Calculated properties

Nb3CN2 in P-6m2, (11-20) surface, 6.0 Å film; r²SCAN+D3(BJ); electron work function 4.07 eV
InGa₂Al₂Sb₅ in No. 8; PET-OMat-S (machine-learned potential); Hill shear modulus 24.95 GPa; E_VRH 62.81 GPa; maximum phonon frequency at Γ (simulation cell) 301.5 cm⁻¹; mixing energy relative to In₃Al₂Sb₅ and Ga₃Al₂Sb₅ in the Imm2 structure 4.645 meV atom⁻¹; ν_H 0.259; theoretical Vickers hardness (H_v, empirical model) 3.768 GPa